DFT results

| Formula | Space group | Case | Theory | Remark | Result |
|---|---|---|---|---|---|
| CaZr$_{2}$TeO$_{8}$ | Cmmm | Y$_{\mathrm{Ca}}$ center, site fraction 1/4 | PBEsol | - | substitution energy -1.19 eV |
| Sc5Ga2Te | Fmmm | neutral Ga vacancy, 32-atom cell, from the pure elements | HSE06 | doubtful: it includes the strain energy of another functional's geometry | defect formation enthalpy ΔH$_{f}$ 2.42 eV |
| MgSc2Sn2 | P4/mbm | (100) surface, 11.1 Å film | v2-sregTM | - | vacuum work function 3.44 eV |
| YIrGa | Pnma | - | HSE03 | - | computed E$_{g}$ 0.00 eV |
| Ba$_{4}$O$_{3}$ | P-43m | Ca$_{\mathrm{Ba}}$ center, site fraction 1/16 | PBEsol | - | substitution energy -0.20 eV |
| Y$_{3}$Sc$_{2}$GaN$_{6}$ | Cm | - | HSE06 | - | computed widest DOS gap near the Fermi level E$_{F}$ 1.684 eV; computed E$_{LUMO}$ − E$_{HOMO}$ 1.684 eV |
| ordered Si$_{0.25}$Ge$_{0.75}$S | Cm | - | r2SCAN+D3(BJ)-ATM | doubtful: it includes the strain energy of another functional's geometry | SiS–GeS mixing energy (Cmc21 endmembers as reference) -0.157 meV atom⁻¹ |
| CsZnInP$_{2}$ (110) surface | C2/m | film 11.9 angstroms in thickness | r2SCAN+D3(BJ)-ATM | - | E$_{vac}$ − E$_{CBM}$ 2.20 eV |
| Co$_{5}$Ag$_{3}$ | P3m1 | - | HSE06 | - | formation energy from the elements 0.08 eV/atom |
| TiAu$_{2}$Cu | P4/mmm | - | HSE06 | - | computed E$_{g}$ 0.00 eV |
| CdHg4ZnS6 | Cm | (010) surface, 12.2 Å film | LDA | - | E$_{vac}$ − E$_{CBM}$ 5.13 eV |
| Sc$_{3}$NiAu$_{2}$ | P4/mmm | Pt$_{\mathrm{Au}}$ center, site fraction 1/8 | PBEsol | - | substitution energy -0.79 eV |
| AuSn$_{2}$Sb (10-10) surface | R-3m | film 6.1 angstroms in thickness | PBEsol | - | surface formation energy 0.54 J/m^2 |
| Zr$_{2}$Pd$_{3}$Te$_{10}$ | P-1 | V$_{\mathrm{Te}}^{×}$ center (site 5 of 5), 30-atom supercell, referenced to the pure elements | HSE06+D3(BJ) | doubtful: it includes the strain energy of another functional's geometry | defect formation enthalpy ΔH$_{f}$ 1.50 eV |
| Sb2H8IBr | P4mm | - | vdW-DF3-opt2 | - | bulk modulus B 19 GPa |
| YSc$_{2}$InC | P4/mmm | - | HSE06 | - | density of states within about 0.4 eV of the Fermi energy 0.146 states/eV per atom; VRH shear modulus G 83.66 GPa; Young's modulus E in the Hill approximation 195.1 GPa; elastic stiffness c11 208.0 GPa; elastic stiffness c12 54.67 GPa; elastic stiffness c13 32.78 GPa |